Task: estimate the HSE06 result for Cs3Au2Br (Immm) (4 GPa) (remark: without LO-TO splitting).
Answer: top optical phonon 119 cm⁻¹

Task: estimate the GGA-PBEsol result for BaSr3S4 (P4/mmm).
Answer: lowest optical phonon at the zone centre (negative if imaginary) 52.52 cm⁻¹, mean electronic relative permittivity 4.906, mean linear thermal expansion coefficient at 300 K 13.39 10⁻⁶/K, thermal expansion coefficient across the c axis at 300 K 13.64 10⁻⁶/K, thermal expansion coefficient along the c axis at 300 K 12.91 10⁻⁶/K and mean Grüneisen parameter at 300 K 1.458

Task: estimate the WC result for CoB (Pnma) (-0.8% biaxial strain in the (001) plane).
Answer: density of states within about 0.2 eV of the Fermi level 0.195 states/eV per atom

Q: What does rVV10 give for Sn2PbGeSe8 (P2/m) (under +3% shear between [100] and [010])?
A: The mean distance to the nearest neighbour is 2.794 Å, the shortest distance from Sn to its first shell of neighbours is 2.778 Å and the longest distance from Sn to its first shell of neighbours is 2.881 Å.

Q: What does r²SCAN give for V4GaGe (P4/mmm) (-2% biaxial strain in the (001) plane)?
A: The strain normal to the (001) plane is 1.563 %.

Q: What does HSE06 give for ScGaAl2N4 (Cmmm) (+1.5% [100] uniaxial strain, lateral dimensions fixed) (remark: without LO-TO splitting)?
A: The top optical phonon is 759 cm⁻¹.

Task: estimate the GGA-PBEsol result for VMn3In2C2 (P3m1) (remark: without LO-TO splitting).
Answer: top optical phonon 687 cm⁻¹

Task: estimate the SevenNet-0 (machine-learned potential) result for Al5P3NSb (R3m).
Answer: bulk modulus 83 GPa

Q: What does mBEEF give for GaAl2P2As (I-4m2) (remark: doubtful)?
A: The mean electron mass is 0.37 electron masses.

Q: What does GGA-PBEsol give for K2HfF4Br2 (C2/m)?
A: The shear modulus (Hill average) is 5.60 GPa, the Young's modulus (Hill average) is 15.01 GPa, the highest zone-centre vibration of the computed cell is 579.6 cm⁻¹, the Poisson's ratio (Hill average) is 0.341, the longitudinal speed of sound in a polycrystal is 2.608 km/s and the transverse speed of sound in a polycrystal is 1.281 km/s.

Task: estimate the GGA-PBEsol result for Ca4ClF7 (Pm) (remark: doubtful: the cell and its end members may not have kept one structure).
Answer: energy of mixing from CaF2 and CaCl2 in the Pnma structure 54.45 meV/atom

Task: estimate the MACE-MPA-0 (machine-learned potential) result for AgAl5 (C2/m).
Answer: shear modulus (Hill average) 20.19 GPa, Young's modulus (Hill average) 56.03 GPa, Poisson's ratio (Hill average) 0.388, longitudinal speed of sound in a polycrystal 5.231 km/s, transverse speed of sound in a polycrystal 2.240 km/s and elastic Debye temperature 294.9 K

Task: estimate the r²SCAN result for ScY3Ga2N6 (P3m1).
Answer: lowest optical phonon at the zone centre (negative if imaginary) 54.83 cm⁻¹

Task: estimate the HSE06 result for Na2CuPS4 (I-42m).
Answer: volume 22.1 Å³ per atom

Task: estimate the r²SCAN result for Zr4PtCu (I422).
Answer: lattice constant a 6.686 Å, lattice constant c 5.271 Å, density 8.788 g/cm³ and mean distance to the nearest neighbour 2.772 Å

Task: estimate the OFR2 result for PdGeSi (I4mm).
Answer: density of states within about 0.2 eV of the Fermi level 0.471 states/eV per atom and mean Fermi velocity 8.137 10⁵ m/s

Q: What does GGA-PBEsol give for Y2In2GaN5 (R-3m) (in the Sc2In2GaN5 lattice) (remark: without LO-TO splitting)?
A: The top optical phonon is 662 cm⁻¹.

Q: What does GGA-PBEsol give for ScAgO2 (P63/mmc) (8 GPa)?
A: The calculated smallest direct gap is 2.703 eV.

Task: estimate the TPSS result for NiPdAu2Sn8 (I4/mmm) (remark: doubtful: it includes the strain energy of another functional's geometry).
Answer: energy of formation -0.19 eV per atom

Task: estimate the GAM result for SrNi2Ge (P63/mmc).
Answer: density of states within about 0.2 eV of the Fermi level 0.699 states/eV per atom

Task: estimate the r²SCAN result for Au2ZnSiTe4 (I-42m).
Answer: volume 29.4 Å³ per atom

Task: estimate the r²SCAN-L result for NbV5In2 (I4/mmm).
Answer: volume 16.0 Å³ per atom

Q: What does GGA-PBEsol give for Ga5N2As3 (R3m) (12 GPa)?
A: The lowest optical phonon at the zone centre (negative if imaginary) is 30.32 cm⁻¹.

Task: estimate the PBEsol+D3(BJ) result for BaSrHgSb2 (Cmc21).
Answer: lowest optical phonon at the zone centre (negative if imaginary) 34.06 cm⁻¹